Calculated properties

r²SCAN gives Pb(SCN)Cl (Pnma) a bulk modulus of 31 GPa.

r²SCAN gives Pd₉PtGa₂ (P4/mmm) a nearest neighbours (Pd–Ga) of 2.70 Å, a nearest neighbours (Pd–Pd) of 2.71 Å and a nearest neighbours (Pd–Pt) of 2.77 Å.

r²SCAN gives Pd₅Si (C2/m) a permittivity at 633 nm (ε1) of -7.1 and a permittivity at 633 nm (ε2) of 16.

r2SCAN+rVV10 predicts that La₈As₃PTe₄ (R3̄m) has a resistivity times mean free path along worst axis of 34.3 ×10⁻¹⁶ Ω m².

r²SCAN gives Sr₂MgSn₈ (P4/mmm) a permittivity at 633 nm (ε1) of -24 and a permittivity at 633 nm (ε2) of 17.

r²SCAN predicts that V₃PdAg (I4mm) has a resistivity times mean free path along worst axis of 28.4 ×10⁻¹⁶ Ω m².

r²SCAN gives CaMg₂Ga₄ (C2/c) a states at the Fermi level per eV per atom of its element (Ca 3d) of 0.24, a states at the Fermi level per eV per atom of its element (Ga 4s) of 0.062 and a states at the Fermi level per eV per atom of its element (Ga 4p) of 0.38.

r²SCAN predicts that Ti6MoFe5 (Immm) has a mean Bader charge (Ti) of 1.19 e, a mean Bader charge (Mo) of -1.12 e and a mean Bader charge (Fe) of -1.21 e.